Simulation summary

Formula	Symmetry	Case	Functional	Result
MnGa$_2$MoO$_6$	C2/c, #15	at T = 300 K	r²SCAN+U	lattice thermal conductivity κ$_L$ 11 W/(m K); isotopically pure κ$_{ph}$ 11 W/(m K); polycrystalline lattice thermal conductivity (100 nm grain size) 5.7 W/(m K); lattice thermal diffusivity α$_L$ 3.9 mm²/s; volumetric heat capacity at constant volume 2.69 MJ/(m³ K); heat-capacity-weighted anharmonic linewidth-to-frequency ratio in percent 1.5
La$_2$SeSF$_2$	P4mm, #99	at T = 300 K	r2SCAN	lattice thermal conductivity (κ$_l$) along [100] 3.6 W/(m K); lattice thermal conductivity along the b axis 3.6 W/(m K); c-axis phonon thermal conductivity k$_{ph}$ 3.1 W/(m K)
CuSeO4	P21/m	at 600 K	r2SCAN	lattice thermal conductivity (κ$_l$) along [100] 2.4 W/(m K); lattice thermal conductivity along the b axis 1.6 W/(m K); c-axis phonon thermal conductivity k$_{ph}$ 1.3 W/(m K)
ordered FeSe$_{0.5}$S$_{1.5}$	Pm, #6	at T = 600 K	r2SCAN	lattice thermal conductivity κ$_L$ 13 W/(m K); isotopically pure κ$_{ph}$ 14 W/(m K); polycrystalline lattice thermal conductivity (100 nm grain size) 10 W/(m K); lattice thermal diffusivity α$_L$ 4.7 mm²/s; volumetric heat capacity at constant volume 2.79 MJ/(m³ K); heat-capacity-weighted anharmonic linewidth-to-frequency ratio in percent 0.59